DFT results

With DFT (LDA), we obtain for wurtzite CdS [P63mc] a directionally averaged hole effective mass (harmonic mean) of 0.300 mₑ. When it is measured, the hole mass is 0.8 m_e (density-of-states).

With DFT (LDA), we obtain for beta-MgCl2 [P-3m1] (under biaxial strain of +1.5% in the (0001) plane, other dimensions fixed) a directionally averaged hole effective mass (harmonic mean) of 1.078 mₑ, a strain energy E_s of 2.216 meV per atom and an average in-plane stress (σ_xx + σ_yy)/2 (tensile > 0) of 1.387 GPa.